{"compound": "InGaZnO4 in the amorphous phase", "system": "Zn atom (bonded to 5 O at 1.93 to 2.25 Å), defect-free, quenched sample 5", "method": "HSE06 on r²SCAN geometries", "remark": "such values missed their lab check; a learned potential made the glass", "quadrupole coupling C_Q of ⁶⁷Zn [MHz]": -13.7}